With DFT-r2SCAN, we obtain for Fe3Co4Ga (001) in #123 a surface energy per unit area of 2.54 J/m^2. Calculations on Mg2VO3 in #12 with r2SCAN+U yield a bulk modulus B of 173 GPa.